Simulation summary

* C1 Sc1 Se1 Y1 (P-6m2): r2SCAN meta-GGA per-atom electron population of the occupied Y(4d) states 1.9, per-atom electron population of the occupied Sc(3d) states 1.6, per-atom electron population of the occupied C(2p) states 3.5, mean energy of the filled carbon 2p states measured from the Fermi level -1.51 eV, per-atom electron population of the occupied Se(4p) states 4.7, mean energy of the filled selenium 4p states measured from the Fermi level -3.40 eV
* Fr1 Li1 Pb1 S2 (C2/m): r²SCAN+rVV10 per-atom electron population of the occupied Pb(6s) states 1.8, mean energy of the filled lead 6s states measured from the valence band edge -6.97 eV, per-atom electron population of the occupied Pb(6p) states 1.8, per-atom electron population of the occupied S(3p) states 5.0, mean energy of the filled sulfur 3p states measured from the valence band edge -1.59 eV
* Ir2 La3 Rh1 Sn3 (P-62m): r2SCAN meta-GGA per-atom electron population of the occupied La(5d) states 2.2, mean energy of the filled lanthanum 5d states measured from the Fermi level -2.54 eV, per-atom electron population of the occupied La(4f) states 0.2, mean energy of the filled lanthanum 4f states measured from the Fermi level -1.70 eV, per-atom electron population of the occupied Rh(4d) states 8.4, mean energy of the filled rhodium 4d states measured from the Fermi level -2.34 eV
* magnesium telluride (MgTe) (P63/mmc): r²SCAN+rVV10 per-atom electron population of the occupied Te(5s) states 1.9, mean energy of the filled tellurium 5s states measured from the valence band edge -10.62 eV, per-atom electron population of the occupied Te(5p) states 5.3, mean energy of the filled tellurium 5p states measured from the valence band edge -2.18 eV
* Ge1 Hf4 Sb7 (Pm): r2SCAN meta-GGA per-atom electron population of the occupied Sb(5s) states 1.6, mean energy of the filled antimony 5s states measured from the Fermi level -9.63 eV, per-atom electron population of the occupied Sb(5p) states 3.4, mean energy of the filled antimony 5p states measured from the Fermi level -3.32 eV
* Mg2NiAuN (P4/mmm): r2SCAN meta-GGA per-atom electron population of the occupied Ni(3d) states 8.7, mean energy of the filled nickel 3d states measured from the Fermi level -2.10 eV, per-atom electron population of the occupied Au(5d) states 9.8, mean energy of the filled gold 5d states measured from the Fermi level -4.99 eV, per-atom electron population of the occupied N(2p) states 4.7, mean energy of the filled nitrogen 2p states measured from the Fermi level -4.85 eV
* Pd3Zn5 (Cmmm): r2SCAN meta-GGA per-atom electron population of the occupied Pd(4d) states 9.6, mean energy of the filled palladium 4d states measured from the Fermi level -3.49 eV, per-atom electron population of the occupied Zn(3d) states 10, mean energy of the filled zinc 3d states measured from the Fermi level -7.73 eV
* MgIr4Ga3 (P4/mmm): r2SCAN meta-GGA per-atom electron population of the occupied Ir(5d) states 8.2, mean energy of the filled iridium 5d states measured from the Fermi level -3.15 eV, per-atom electron population of the occupied Ga(4s) states 1.0, mean energy of the filled gallium 4s states measured from the Fermi level -8.31 eV, per-atom electron population of the occupied Ga(4p) states 2.3, mean energy of the filled gallium 4p states measured from the Fermi level -4.94 eV
* Ge4 Ir3 La2 Pd1 (P-4m2): r2SCAN meta-GGA per-atom electron population of the occupied La(5d) states 2.1, mean energy of the filled lanthanum 5d states measured from the Fermi level -2.80 eV, per-atom electron population of the occupied La(4f) states 0.2, mean energy of the filled lanthanum 4f states measured from the Fermi level -1.97 eV, per-atom electron population of the occupied Ir(5d) states 8.1, mean energy of the filled iridium 5d states measured from the Fermi level -2.87 eV
* Au1 Cl6 Na1 (C2/m): r²SCAN+rVV10 per-atom electron population of the occupied Au(5d) states 9.0, mean energy of the filled gold 5d states measured from the valence band edge -3.60 eV, per-atom electron population of the occupied Cl(3p) states 5.3, mean energy of the filled chlorine 3p states measured from the valence band edge -2.05 eV
* Bi2 La4 Se1 Te1 (P2/m): r²SCAN+rVV10 per-atom electron population of the occupied La(5d) states 2.1, per-atom electron population of the occupied La(4f) states 0.2, mean energy of the filled lanthanum 4f states measured from the Fermi level -1.91 eV, per-atom electron population of the occupied Bi(6s) states 1.6, mean energy of the filled bismuth 6s states measured from the Fermi level -10.82 eV, per-atom electron population of the occupied Bi(6p) states 3.7
* AgGaSnSe4 (I-4): r²SCAN+rVV10 per-atom electron population of the occupied Ag(4d) states 9.8, mean energy of the filled silver 4d states measured from the valence band edge -2.96 eV, per-atom electron population of the occupied Ga(4s) states 1.0, mean energy of the filled gallium 4s states measured from the valence band edge -7.24 eV, per-atom electron population of the occupied Ga(4p) states 1.8, per-atom electron population of the occupied Sn(5s) states 1.3